First-principles data

In the lab, unstrained Li3N (P6/mmm) shows a band gap of 2.2 eV (300 K). Calculations on alpha-lithium nitride ((0001)-plane biaxial strain: -1%) with GW (G0W0 from PBE) yield a computed band gap of 1.79 eV.